[rev-vdW-DF2] (101) surface of α-cristobalite SiO₂ with 4.9 Q³ silanols/nm², band of the rock of CH3 bonded to Si (the highest in wavenumber of 3 such; 2 modes per cell) at the reacting site after the step O-H* + SiMe3(OEt) → O-SiMe2(OEt)* + CH4, 1.6 nm² supercell (remark: such values missed their lab check in r2SCAN+rVV10; the product may have lower forms): harmonic wavenumber (intensity-weighted mean) = 819 cm-1